Formula & Case & Functional & Remark & Result \\
\hline
fluorine-passivated Si(100)-2×1 surface with a single F on every dimer atom & O atom (in C5H13AlO; bonded to C and Al, and to Si of the surface) of reacted AlMe2(OiPr) (turned into C5H13AlFO (with F from the slab, on Si)), at a coverage of 0.85/nm² & r²SCAN ΔSCF on r²SCAN+rVV10 geometries & its lab check passed, but had no case like this; other products may be lower & core-level O 1s binding energy (from the vacuum level of the adsorbate-free surface, calibrated to one measured line) 538.66 eV \\
clean amorphous InGaZnO4 surface & surface O atom (bonded to Ga, and to C of the adsorbate; 0.1 Å above the adsorbate-free surface's top heavy atom) beside intact adsorbed hexafluorobutadiene, at a coverage of 0.86/nm² & HSE06 ΔSCF on r²SCAN+rVV10 geometries & its lab check passed, but had no case like this; one small patch, and a learned potential made the glass; a bond of the surface opens & core-level O 1s binding energy (from the vacuum level of the adsorbate-free surface, calibrated to one measured line) 537.85 eV; core-level O 1s binding-energy shift (relative to the substrate's own line) 1.80 eV \\
hydroxylated wurtzite ZnO(0001), with 5.6 bridging OH per nm² & O atom (in ClMoO2; bonded to Mo, and to Zn of the surface) of the adsorbed product of the step O-H* + MoO2Cl2 → O-MoO2Cl* + HCl, coverage 0.92 per nm² & r²SCAN ΔSCF on r²SCAN+rVV10 geometries & its lab check passed, but had no case like this; the slab has an unscreened polarization field; the slab's own field lowers the top's lines by roughly 0.2 eV against the substrate's; the product may have lower forms; less sure, as electrons probably drifted into a level that the hole pulls down & core-level O 1s binding energy (from the vacuum level of the adsorbate-free surface, calibrated to one measured line) 533.61 eV; core-level O 1s binding-energy shift (relative to the substrate's own line) 0.33 eV \\
silanol-terminated SiO2 (α-cristobalite, (101) face) with 4.9 single ≡Si–OH sites per nm² & O atom (in C5H14InO; bonded to H, C and In; accepting an H bond from O, donating an H bond to O) of reacted InMe2(OiPr) (turned into C5H14InO (with H from the slab, on O)), at a coverage of 0.61/nm² & PBEsol ΔSCF on r²SCAN+rVV10 geometries & its lab check passed, but had no case like this; other products may be lower & core-level O 1s binding energy (from the vacuum level of the adsorbate-free surface, calibrated to one measured line) 538.91 eV; core-level O 1s binding-energy shift (relative to the substrate's own line) 0.97 eV \\
Mo(110)/a-Al2O3/Mo(110) MIM structure with 6.2 added oxygen atoms per nm² & added O atom (bonded to 3 Al at 1.75 to 1.91 Å; 3.5 Å into the amorphous Al2O3 from the electrode's outer plane) at interstitial O (3.5 Å into the amorphous Al2O3 from the electrode's outer plane) in a stack & LAK ΔSCF on r²SCAN geometries & atoms' shifts narrowly missed their lab check; one small model of the interface; the stack has a lower, rebuilt form; includes a wider rearrangement of the stack; the oxide's binding energies are probably too high & core-level O 1s binding energy (from the Fermi level, calibrated to one measured line) 531.68 eV \\
clean Ru(0001) & O atom (in CO; bonded to C) of reacted tricarbonyl(1,3-cyclohexadiene)ruthenium (split into C8H8O2Ru (on Ru) and CO (on Ru)), at a coverage of 0.99/nm² & RPBE ΔSCF on r²SCAN+rVV10 geometries & its lab check passed, but had no case like this; other products may be lower & core-level O 1s binding energy (from the Fermi level, calibrated to one measured line) 530.33 eV \\
non-crystalline Al2O3 carrying 7.2 OH per nm² of surface & surface O atom (bonded to H and 2 Al; donating an H bond to O; 2.6 Å below the adsorbate-free surface's top heavy atom) beside intact adsorbed SiMeCl3, at a coverage of 0.90/nm² & PBEsol ΔSCF on r²SCAN+rVV10 geometries & its lab check passed, but had no case like this; one small patch, and a learned potential made the glass; the surface is metastable, as it has a lower form; at best metastable, as a reacted form is lower; a bond of the surface opens & core-level O 1s binding energy (from the vacuum level of the adsorbate-free surface, calibrated to one measured line) 537.70 eV; core-level O 1s binding-energy shift (relative to the substrate's own line) 1.66 eV \\
clean β-Ga2O3(010) surface & surface O atom (bonded to Ga, and to Mo of the adsorbate; 0.4 Å above the adsorbate-free surface's top heavy atom) beside the adsorbed product of the step MoO2Cl2 → MoO2Cl* + Cl*, at a coverage of 0.73/nm² & HSE06 ΔSCF on r²SCAN+rVV10 geometries & its lab check passed, but had no case like this; the surface is metastable, as it has a lower form; the product may have lower forms & core-level O 1s binding energy (from the vacuum level of the adsorbate-free surface, calibrated to one measured line) 537.08 eV; core-level O 1s binding-energy shift (relative to the substrate's own line) 0.79 eV \\
amorphous Si2N2O with 1.7 NH2, 3.4 OH and 3.4 NH per nm² & surface O atom (bonded to H and Si; 0.4 Å below the surface's top heavy atom) & PBEsol ΔSCF on r²SCAN+rVV10 geometries & its lab check passed, but had no case like this; one small patch, and a learned potential made the glass; the surface is metastable, as it has a lower form & core-level O 1s binding energy (from the vacuum level, calibrated to one measured line) 537.92 eV; core-level O 1s binding-energy shift (relative to the substrate's own line) 1.57 eV \\
monoclinic HfO2(-111) hydroxylated to 2.3 bridged and 2.3 terminal OH groups/nm² & surface O atom (bonded to 3 Hf, and to Zr of the adsorbate; 1.3 Å below the adsorbate-free surface's top heavy atom) beside reacted Zr(NMe2)4 (split into C6H18N3Zr (on Hf and O) and C2H7N (with H from the slab, with no bond to the surface)), at a coverage of 0.76/nm² & HSE06 ΔSCF on r²SCAN+rVV10 geometries & its lab check passed, but had no case like this; other products may be lower & core-level O 1s binding energy (from the vacuum level of the adsorbate-free surface, calibrated to one measured line) 535.11 eV; core-level O 1s binding-energy shift (relative to the substrate's own line) -0.08 eV \\
hydroxylated rutile SnO2(110), with 4.7 terminal OH and 4.7 bridging OH per nm² & surface O atom (bonded to Sn, and to Mo of the adsorbate; 0.1 Å above the adsorbate-free surface's top heavy atom) beside the adsorbed product of the step O-H* + MoO2Cl2 → O-MoO2Cl* + HCl, at a coverage of 0.78/nm² & PBEsol ΔSCF on r²SCAN+rVV10 geometries & its lab check passed, but had no case like this; the product may have lower forms & core-level O 1s binding energy (from the vacuum level of the adsorbate-free surface, calibrated to one measured line) 536.04 eV; core-level O 1s binding-energy shift (relative to the substrate's own line) 0.10 eV \\
clean NiAl(110) surface & O atom (in CO; bonded to C) of reacted COS (split into CO (on Ni) and S (on Al and Ni)), at a coverage of 1.08/nm² & PBEsol ΔSCF on r²SCAN+rVV10 geometries & its lab check passed, but had no case like this; other products may be lower & core-level O 1s binding energy (from the Fermi level, calibrated to one measured line) 532.43 eV \\